| Crystal | Space group | Theory | Result |
|---|---|---|---|
| ordered Cd0.4Mg0.6S0.6Se0.4 | R3m, no. 160 | GGA-PBEsol | volume 24.7 Å³ per atom |
| Mg2CdSe3 | Cmc21 | DD-r2SCANH | computed band gap 3.72 eV |
| ScRuPtSn | I-4m2 | GGA-PBEsol | bulk modulus 181 GPa |
| GeIBr | C2/m, no. 12 | HSE | computed smallest direct gap 2.737 eV |